Relaxed structures from a DFT study of Ni on In's site at the In core of the 90° Shockley partial in InP (F-43m)

They can include metastable forms and reference structures, such as a clean host or a free molecule. Learned potentials proposed many of the starting structures, and made any amorphous part.

The defect in the dipole's cell (In287NiP288, net moment 1 μB), relaxed in r2SCAN:
576
Lattice="20.4103 -20.5032 0.021 22.9027 20.5032 -0.0398 0 0 16.707" pbc="T T T"
P 11.418 -10.667 0.021
P 21.138 -7.263 0.005
P 28.304 -7.265 0.002
In 8.954 -6.362 0.011
In 23.548 -6.402 0.001
In 30.704 -6.432 0.023
P 30.784 -3.864 0.01
P 37.701 -3.927 -0.003
P 8.857 -3.806 0.009
P 23.693 -3.839 -0.002
In 18.922 -2.983 -0.003
P 36.885 2.938 -0.01
P 7.92 2.986 -0.001
P 22.06 2.988 -0.011
P 14.99 3.105 -0.012
In 17.365 3.905 -0.003
In 24.478 3.866 -0.014
P 17.436 6.447 0.005
P 24.595 6.422 -0.007
P 31.883 6.362 0.037
In 19.828 7.286 -0.004
In 27.016 7.27 -0.002
In 34.308 7.253 -0.008
P 12.649 9.796 -0.011
P 19.844 9.838 0.003
P 27.054 9.832 -0.008
In 15.043 10.628 0.033
In 22.24 10.702 -0.011
In 29.473 10.69 0.003
P 22.196 13.261 -0.018
P 29.444 13.254 -0.019
In 17.397 14.028 -0.005
In 24.602 14.119 -0.026
In 8.169 0.419 0.134
In 31.866 3.782 0.111
P 15.01 13.178 0.088
In 14.54 0.592 0.207
In 33.188 -3.086 0.288
P 33.937 -0.613 0.901
In 12.054 0.62 1.454
P 36.012 -0.626 1.739
P 12.756 -3.719 1.933
In 12.673 -6.298 2.03
P 30.045 -0.495 2.007
In 25.372 0.447 1.991
In 40.885 0.45 2.016
P 11.42 3.055 2.016
In 6.743 3.912 2.046
In 9.059 7.293 2.039
In 23.243 17.52 2.04
P 22.893 20.071 2.001
P 17.639 -17.506 2.08
In 20.054 -16.651 2.08
P 19.922 -14.096 2.086
P 27.079 -14.049 2.072
In 15.034 -13.263 2.095
In 22.33 -13.244 2.082
P 15.037 -10.683 2.091
P 22.29 -10.686 2.086
P 29.448 -10.669 2.081
In 31.859 -9.896 2.091
In 10.215 -9.76 2.114
In 17.466 -9.822 2.094
In 24.692 -9.831 2.082
P 31.848 -7.357 2.094
P 17.516 -7.254 2.099
P 24.723 -7.272 2.086
P 10.232 -7.174 2.1
In 19.943 -6.403 2.094
In 27.12 -6.421 2.085
P 27.225 -3.861 2.077
P 5.226 -3.819 2.101
P 20.093 -3.84 2.098
In 36.52 -3.139 2.1
In 22.519 -2.969 2.083
In 29.622 -3.038 2.094
In 7.652 -2.93 2.144
In 15.28 -2.929 2.062
P 15.898 -0.442 2.126
P 22.927 -0.426 2.057
In 4.771 0.435 2.124
In 18.269 0.427 2.111
P 4.386 2.979 2.071
P 18.498 2.984 2.083
P 25.701 2.994 2.062
In 35.549 3.722 2.078
In 28.157 3.826 2.072
In 13.783 3.948 2.054
In 20.891 3.855 2.084
P 35.51 6.319 2.067
P 21.001 6.412 2.085
P 28.24 6.394 2.08
P 13.841 6.482 2.086
In 30.674 7.242 2.129
In 16.245 7.268 2.097
In 23.401 7.282 2.084
P 16.248 9.814 2.117
P 23.436 9.842 2.081
P 30.705 9.824 2.092
In 18.639 10.667 2.093
In 25.847 10.7 2.08
P 18.594 13.221 2.093
P 25.814 13.261 2.069
In 20.981 14.093 2.073
In 28.23 14.126 2.074
P 20.853 16.651 2.052
In 34.229 -6.537 2.223
P 33.034 2.886 2.249
P 7.204 -0.401 2.302
P 34.171 -3.998 2.41
In 32.351 0.418 2.648
P 12.306 -0.414 3.839
P 39.592 -0.43 4.039
In 28.821 0.429 4.04
In 37.106 0.43 3.986
In 11.641 -2.88 4.088
P 26.431 -0.436 4.134
In 1.133 0.434 4.143
P 14.92 2.973 4.123
P 36.86 2.972 4.145
P 7.868 3.112 4.148
In 39.303 3.84 4.124
In 10.258 3.946 4.114
P 10.254 6.488 4.122
P 24.441 16.649 4.138
In 19.649 17.531 4.129
P 21.226 -17.519 4.178
In 23.624 -16.657 4.183
P 16.283 -14.102 4.176
P 23.506 -14.104 4.178
In 18.707 -13.247 4.175
In 25.898 -13.245 4.179
P 11.42 -10.677 4.194
P 18.681 -10.686 4.177
P 25.854 -10.694 4.178
In 28.249 -9.864 4.172
In 13.835 -9.766 4.172
In 21.096 -9.832 4.176
P 21.14 -7.271 4.177
P 28.249 -7.323 4.177
P 13.86 -7.182 4.153
In 30.662 -6.59 4.188
In 16.311 -6.364 4.186
In 23.548 -6.41 4.175
In 9.033 -6.239 4.194
P 30.643 -4.066 4.166
P 23.683 -3.85 4.171
P 37.713 -3.898 4.201
P 16.429 -3.8 4.196
P 9.069 -3.634 4.202
In 3.944 -2.993 4.18
In 18.895 -2.964 4.183
In 26.087 -2.985 4.164
P 3.529 -0.452 4.16
P 19.347 -0.431 4.244
In 14.699 0.401 4.199
In 21.778 0.437 4.182
P 29.351 2.949 4.184
P 22.079 2.988 4.167
In 17.307 3.832 4.165
In 24.497 3.858 4.156
P 17.407 6.392 4.183
P 24.612 6.421 4.165
P 31.878 6.354 4.242
In 34.31 7.239 4.162
In 12.652 7.292 4.172
In 19.801 7.251 4.174
In 27.032 7.282 4.165
P 12.643 9.832 4.177
P 19.829 9.807 4.177
P 27.079 9.851 4.163
In 15.052 10.618 4.213
In 22.223 10.679 4.17
In 29.502 10.734 4.173
P 22.177 13.237 4.162
P 29.511 13.314 4.156
In 17.4 14.048 4.187
In 24.579 14.095 4.155
In 31.848 3.774 4.332
P 15.032 13.158 4.265
In 8.346 0.597 4.399
In 32.929 -3.122 4.488
P 32.252 -0.632 5.127
In 10.836 0.596 5.638
P 30.172 -0.63 5.95
P 36.135 -0.497 6.131
In 40.829 0.435 6.145
In 29.584 -3.125 6.241
P 11.431 3.041 6.169
In 13.819 3.86 6.224
In 28.121 3.856 6.246
P 13.834 6.416 6.241
In 9.062 7.286 6.219
P 25.804 13.243 6.241
In 20.976 14.096 6.248
In 28.219 14.107 6.237
P 20.839 16.656 6.223
In 23.229 17.525 6.224
P 22.858 20.075 6.191
P 17.607 -17.515 6.261
In 20.027 -16.66 6.269
P 19.907 -14.103 6.27
P 27.081 -14.063 6.278
In 22.318 -13.252 6.273
In 15.077 -13.219 6.266
P 15.054 -10.651 6.258
P 22.28 -10.693 6.27
P 29.449 -10.671 6.261
In 31.854 -9.872 6.289
In 10.216 -9.762 6.282
In 17.482 -9.812 6.264
In 24.683 -9.841 6.273
P 17.528 -7.251 6.261
P 24.71 -7.284 6.27
P 31.848 -7.332 6.3
P 10.229 -7.175 6.283
In 19.953 -6.402 6.265
In 27.109 -6.449 6.269
In 12.669 -6.297 6.264
P 27.19 -3.894 6.264
P 5.206 -3.845 6.258
P 20.099 -3.844 6.263
P 12.738 -3.713 6.27
In 22.524 -2.977 6.262
In 36.514 -3.046 6.274
In 7.617 -2.919 6.267
In 15.241 -2.911 6.305
P 6.982 -0.438 6.32
P 22.927 -0.435 6.278
In 4.62 0.424 6.281
In 18.095 0.433 6.316
In 25.339 0.46 6.253
P 4.38 2.982 6.251
P 18.476 2.977 6.259
P 25.679 3.005 6.258
In 20.881 3.839 6.252
In 35.644 3.845 6.275
In 6.751 3.892 6.265
P 20.996 6.401 6.26
P 28.229 6.416 6.263
P 35.56 6.405 6.251
In 16.228 7.248 6.272
In 23.399 7.268 6.252
In 30.661 7.268 6.306
P 16.243 9.797 6.299
P 23.433 9.828 6.255
P 30.7 9.841 6.269
In 18.636 10.65 6.266
In 25.844 10.684 6.251
P 18.597 13.202 6.266
In 34.24 -6.526 6.368
P 15.632 -0.373 6.431
P 33.222 2.942 6.429
P 34.196 -3.981 6.484
In 33.851 0.466 6.817
P 10.538 -0.448 7.99
In 29.121 0.437 8.193
In 37.369 0.405 8.17
P 13.889 -7.218 8.335
In 26.099 -2.96 8.346
In 11.266 -2.9 8.259
P 39.757 -0.45 8.28
P 26.632 -0.43 8.264
In 21.723 0.438 8.347
P 36.882 2.937 8.345
P 7.931 2.978 8.318
P 29.387 2.978 8.312
P 14.992 3.096 8.336
In 10.277 3.908 8.252
In 24.473 3.864 8.345
In 39.298 3.854 8.324
P 24.592 6.42 8.35
P 10.25 6.453 8.296
In 12.651 7.255 8.323
In 34.309 7.252 8.344
P 12.648 9.797 8.339
P 27.053 9.828 8.347
In 22.237 10.695 8.344
P 22.187 13.253 8.337
P 29.442 13.251 8.335
In 24.592 14.109 8.33
P 24.462 16.665 8.311
In 19.646 17.496 8.321
P 21.234 -17.52 8.356
In 23.638 -16.663 8.37
P 16.283 -14.09 8.36
P 23.517 -14.104 8.36
In 18.705 -13.237 8.361
In 25.911 -13.238 8.376
P 11.419 -10.668 8.372
P 18.676 -10.676 8.358
P 25.88 -10.679 8.362
In 13.843 -9.791 8.354
In 21.092 -9.824 8.358
In 28.276 -9.824 8.35
P 21.138 -7.262 8.358
P 28.304 -7.267 8.358
In 8.948 -6.351 8.373
In 16.331 -6.39 8.355
In 23.548 -6.402 8.357
In 30.704 -6.434 8.379
P 30.785 -3.866 8.364
P 37.699 -3.927 8.352
P 8.847 -3.796 8.38
P 16.473 -3.834 8.357
P 23.693 -3.839 8.353
In 3.971 -2.97 8.354
In 18.919 -2.983 8.358
P 3.551 -0.434 8.416
P 19.305 -0.443 8.38
In 1.126 0.429 8.354
In 8.156 0.402 8.405
P 22.054 2.986 8.351
In 17.365 3.897 8.351
P 17.436 6.442 8.36
P 31.883 6.361 8.391
In 19.827 7.281 8.351
In 27.014 7.267 8.354
P 19.841 9.833 8.358
In 15.043 10.629 8.386
In 29.472 10.689 8.36
P 15.009 13.179 8.442
In 17.396 14.028 8.35
In 31.866 3.782 8.464
In 33.188 -3.087 8.641
In 14.495 0.589 8.561
P 33.938 -0.614 9.253
In 11.972 0.624 9.774
P 36.011 -0.628 10.095
P 12.735 -3.693 10.301
In 25.372 0.447 10.347
P 11.425 3.073 10.337
P 17.634 -17.506 10.44
In 20.049 -16.649 10.446
P 19.918 -14.095 10.445
P 27.102 -14.131 10.445
In 15.032 -13.264 10.45
In 22.326 -13.244 10.446
P 15.036 -10.683 10.446
P 22.288 -10.686 10.442
P 29.448 -10.686 10.433
In 31.858 -9.905 10.444
In 17.465 -9.823 10.448
In 24.69 -9.83 10.445
P 31.846 -7.365 10.449
P 24.723 -7.272 10.442
P 10.235 -7.179 10.449
In 19.944 -6.405 10.448
In 27.12 -6.423 10.44
In 12.668 -6.278 10.392
P 27.227 -3.863 10.431
P 5.244 -3.79 10.449
In 22.519 -2.97 10.437
In 29.623 -3.04 10.448
In 15.261 -2.928 10.423
P 30.048 -0.497 10.359
P 22.928 -0.428 10.417
In 40.868 0.45 10.393
P 4.424 2.968 10.422
P 18.476 2.976 10.448
P 25.7 2.994 10.418
In 35.548 3.722 10.432
In 20.875 3.848 10.444
In 28.156 3.826 10.426
In 13.782 3.961 10.387
P 35.509 6.319 10.42
P 20.994 6.407 10.443
P 28.239 6.394 10.435
P 13.837 6.489 10.433
In 9.058 7.274 10.383
In 16.243 7.269 10.448
In 23.396 7.281 10.439
P 23.437 9.842 10.435
P 30.706 9.824 10.448
In 18.637 10.665 10.448
In 25.848 10.707 10.433
P 18.591 13.218 10.448
P 25.823 13.27 10.421
In 20.978 14.09 10.429
In 28.24 14.15 10.423
P 20.849 16.647 10.41
In 23.238 17.517 10.401
P 22.866 20.064 10.405
In 10.217 -9.763 10.465
P 17.517 -7.256 10.455
P 20.094 -3.844 10.455
In 36.518 -3.142 10.456
In 7.653 -2.823 10.497
P 15.782 -0.425 10.543
In 4.851 0.422 10.467
In 18.183 0.422 10.496
In 6.828 3.803 10.462
In 30.674 7.242 10.484
P 16.246 9.813 10.47
In 34.226 -6.541 10.577
P 33.034 2.885 10.603
P 7.332 -0.27 10.705
P 34.169 -4.001 10.764
In 32.352 0.417 11.001
P 11.993 -0.331 12.226
In 37.096 0.429 12.345
In 11.576 -2.859 12.442
P 39.578 -0.435 12.408
In 28.825 0.429 12.391
In 10.25 3.908 12.441
P 21.251 -17.516 12.529
In 23.657 -16.665 12.525
P 16.279 -14.103 12.531
P 23.517 -14.109 12.53
In 25.917 -13.268 12.526
In 18.702 -13.247 12.531
P 11.421 -10.679 12.546
P 18.679 -10.687 12.531
P 25.86 -10.713 12.53
In 28.251 -9.873 12.523
In 13.833 -9.763 12.525
In 21.093 -9.833 12.53
P 21.141 -7.273 12.53
P 28.249 -7.331 12.53
P 13.859 -7.178 12.505
In 30.662 -6.594 12.542
In 16.311 -6.365 12.539
In 23.546 -6.407 12.527
In 9.028 -6.254 12.538
P 30.643 -4.07 12.52
P 16.425 -3.803 12.548
P 23.686 -3.85 12.523
P 9.054 -3.662 12.527
In 3.96 -2.977 12.528
In 18.891 -2.97 12.537
In 26.09 -2.986 12.517
P 3.595 -0.438 12.515
P 26.438 -0.438 12.484
In 1.183 0.44 12.504
In 21.764 0.435 12.532
P 7.967 2.806 12.512
P 29.353 2.948 12.537
P 14.872 2.98 12.479
P 22.073 2.986 12.522
P 36.856 2.972 12.5
In 17.277 3.823 12.526
In 39.298 3.84 12.481
In 24.492 3.858 12.51
P 17.392 6.384 12.538
P 24.609 6.421 12.519
P 10.239 6.452 12.471
In 19.79 7.246 12.53
In 34.31 7.238 12.515
In 12.637 7.269 12.526
In 27.029 7.284 12.519
P 12.635 9.813 12.531
P 19.827 9.804 12.531
P 27.077 9.853 12.517
In 22.223 10.68 12.524
In 29.498 10.736 12.526
P 22.184 13.239 12.516
P 29.507 13.316 12.506
In 17.395 14.042 12.542
In 24.588 14.102 12.508
P 24.458 16.657 12.491
In 19.646 17.527 12.485
P 37.71 -3.903 12.557
P 19.328 -0.435 12.592
In 14.485 0.43 12.583
P 31.878 6.353 12.595
In 15.044 10.607 12.566
P 15.027 13.149 12.619
Ni 8.092 0.571 12.685
In 31.848 3.774 12.685
In 32.928 -3.124 12.843
P 32.252 -0.634 13.481
In 10.492 0.647 14.074
P 30.172 -0.63 14.302
P 36.127 -0.5 14.487
P 7.319 -0.296 14.547
In 40.842 0.437 14.496
P 11.361 3.032 14.545
P 22.878 20.077 14.534
P 17.615 -17.514 14.611
In 20.038 -16.661 14.613
P 19.909 -14.104 14.621
P 27.105 -14.118 14.61
In 22.32 -13.254 14.616
In 15.074 -13.22 14.62
P 15.053 -10.653 14.608
P 22.28 -10.694 14.621
P 29.451 -10.682 14.613
In 31.854 -9.879 14.643
In 10.219 -9.766 14.634
In 17.481 -9.814 14.618
In 24.681 -9.838 14.613
P 17.53 -7.255 14.612
P 24.709 -7.281 14.619
P 10.231 -7.181 14.629
In 27.109 -6.45 14.62
In 19.954 -6.405 14.617
In 12.666 -6.288 14.611
P 27.19 -3.896 14.617
P 5.258 -3.788 14.607
P 20.103 -3.849 14.612
P 12.723 -3.699 14.605
In 29.584 -3.126 14.593
In 22.525 -2.978 14.613
In 36.511 -3.049 14.628
In 7.684 -2.862 14.59
P 22.937 -0.438 14.615
In 4.831 0.446 14.553
In 18.061 0.432 14.649
In 25.345 0.461 14.6
P 4.432 2.985 14.588
P 18.464 2.975 14.61
P 25.682 3.005 14.607
In 6.838 3.819 14.552
In 13.777 3.832 14.594
In 20.874 3.84 14.604
In 35.642 3.845 14.63
In 28.123 3.857 14.597
P 13.81 6.394 14.602
P 20.995 6.403 14.613
P 28.23 6.417 14.615
P 35.558 6.405 14.606
In 16.209 7.234 14.627
In 9.066 7.275 14.571
In 23.4 7.275 14.605
P 23.441 9.838 14.609
P 30.701 9.842 14.62
In 18.63 10.644 14.619
In 25.853 10.703 14.605
P 18.598 13.198 14.619
P 25.828 13.269 14.593
In 20.978 14.096 14.599
In 28.246 14.147 14.59
P 20.847 16.656 14.576
In 23.239 17.527 14.574
P 31.846 -7.338 14.654
In 34.238 -6.53 14.721
In 15.23 -2.91 14.652
P 15.582 -0.365 14.747
In 30.662 7.269 14.659
P 16.235 9.786 14.652
P 34.194 -3.985 14.839
P 33.22 2.942 14.784
In 33.847 0.466 15.173
P 10.53 -0.45 16.435
In 29.12 0.437 16.546
In 37.369 0.406 16.519
In 11.276 -2.914 16.62
P 39.758 -0.451 16.623
P 26.632 -0.43 16.615
P 21.248 -17.523 16.696
In 23.65 -16.665 16.692
P 16.284 -14.09 16.712
P 23.522 -14.105 16.701
In 18.707 -13.238 16.711
In 25.912 -13.229 16.679
P 18.677 -10.676 16.711
P 25.88 -10.672 16.696
In 13.843 -9.794 16.703
In 21.093 -9.824 16.709
In 28.277 -9.822 16.698
P 13.891 -7.223 16.676
In 16.332 -6.391 16.702
P 16.476 -3.836 16.695
In 3.995 -2.961 16.7
In 26.099 -2.959 16.698
P 3.658 -0.411 16.679
P 19.328 -0.445 16.686
In 1.197 0.431 16.662
In 21.74 0.44 16.679
P 29.388 2.978 16.664
In 10.266 3.921 16.652
In 39.302 3.854 16.672
P 10.247 6.463 16.664
In 12.651 7.254 16.689
P 24.482 16.678 16.661
In 19.649 17.496 16.671
